trigonal Cd5ZnTe6 (space group P3m1, trigonal)
functional: BEEF-vdW
theoretical band gap: 0.5 eV

monoclinic Mg3BiI3 (space group Pm, monoclinic)
functional: HSE12s
volume: 41 Å³ per atom

ClF (space group P21/c), at 1.5 GPa
functional: HSE06+D3
volume: 18 Å³ per atom

Nb8AsP7 (space group Cmm2), at 3 GPa
functional: r2SCAN
density of states within about 0.4 eV of the Fermi level: 0.220 states/eV per atom